Calculated properties

Cs3KH4S2Se2 (P1) | PBE0 | median energy of the optical transitions 9.617 eV
CdGeAsP (I212121) | DFT (PBEsol) | median energy of the optical transitions 3.012 eV | energy of mixing from CdGeP2 and CdGeAs2 in the I-42d structure 5.712 meV/atom
CaH4O2Br2 (C2/m) | HSE06 hybrid DFT | median energy of the optical transitions 10.19 eV
RaNa2SiS4 (I-42m) | DFT (PBEsol) | median energy of the optical transitions 6.502 eV
strontium gallium sulfide (SrGa2S4) (I422) | r²SCAN+D3(BJ) | median energy of the optical transitions 6.787 eV
Au4SiGeO6 (P1) | TM | median energy of the optical transitions 5.461 eV
Cd2Zn2Hg2S3Se3 (Cm) | DFT (PBEsol) | median energy of the optical transitions 4.314 eV | energy of mixing from Cd2Hg4S3Se3 and Cd2Zn4S3Se3 in the Cm structure 12.44 meV/atom
La3AgO6 (P2/m) | HSE06 hybrid DFT | median energy of the optical transitions 8.351 eV
Cd8S6TeSe (Pm) | DFT (PBEsol) | median energy of the optical transitions 4.878 eV | energy of mixing from Cd4S3Te and Cd4S3Se in the R3m structure 0.686 meV/atom
Cs2RbNa15As6 (P31m) | r2SCAN meta-GGA | median energy of the optical transitions 2.883 eV | energy of mixing from RbNa5As2 and CsNa5As2 in the P3m1 structure 1.405 meV/atom
3R-copper(I) gallium oxide | mBEEF | median energy of the optical transitions 5.918 eV
ScInW2O8 (P-3m1) | HSE06 hybrid DFT | median energy of the optical transitions 8.736 eV
NaAgF2 (P63/mmc), K_{Na} defect, site fraction 1/8 | r2SCAN meta-GGA | median energy of the optical transitions 9.920 eV
Cd2TaNbO7 (Cm) | DFT (PBEsol) | median energy of the optical transitions 7.442 eV | energy of mixing from Cd2Nb2O7 and Cd2Ta2O7 in the C2/m structure -0.269 meV/atom
lead oxymolybdate (Pb2MoO5) (I4mm) | r²SCAN+rVV10 | median energy of the optical transitions 6.350 eV
CdH2F4 (Fddd) | r2SCAN meta-GGA | median energy of the optical transitions 15.20 eV
β-cristobalite-type germanium oxide (I-42d) | r2SCAN meta-GGA | median energy of the optical transitions 10.94 eV
Zr2TiPtS8 (P2/m) | HSE06+D3 | median energy of the optical transitions 4.416 eV
Pb8Se3Te4S (Pm) | HSE06 hybrid DFT | median energy of the optical transitions 2.799 eV
RaNaAgSiS4 (C2) | HSE12s | median energy of the optical transitions 7.497 eV
BaSiN2 (I-42d) | LAK | median energy of the optical transitions 7.546 eV
α-cristobalite silicon(IV) oxide (P41212), Si_{i}^0 defect, 24-atom simulation cell | DFT (PBEsol) | median energy of the optical transitions 10.63 eV
silver tetracyanoborate (AgBC4N4) (P-43m) | B1WC | median energy of the optical transitions 9.674 eV
In3GaScAlP6 (C2) | HSE06 hybrid DFT | median energy of the optical transitions 4.964 eV | energy of mixing from In3GaAl2P6 and In3GaSc2P6 in the C222 structure 1.843 meV/atom
Tl3WO3F3 (R3) | r²SCANh | median energy of the optical transitions 7.702 eV
In4Al2P2SbAs3 (Pm) | HSE06 hybrid DFT | median energy of the optical transitions 4.374 eV
WMoSTe3 (P21/m) | r²SCAN+rVV10 | median energy of the optical transitions 3.461 eV
Mg2AsP7 (P1) | GW (G₀W₀@r²SCAN) | median energy of the optical transitions 5.327 eV
magnesium zirconium trioxide (MgZrO3) (R3c) | HSE06+BSE | median energy of the optical transitions 8.800 eV
AgLiCdSiSe2S2 (P1) | optB86b-vdW | median energy of the optical transitions 5.248 eV | energy of mixing from AgLiCdSiS4 and AgLiCdSiSe4 in the I-4 structure 1.171 meV/atom
Mg2AgGaSe2S2 (Fmm2) | r2SCAN meta-GGA | median energy of the optical transitions 6.522 eV | energy of mixing from Mg2AgGaS4 and Mg2AgGaSe4 in the I-42m structure 5.729 meV/atom
AlGaGe2S6 (P312) | M06-SX | median energy of the optical transitions 6.860 eV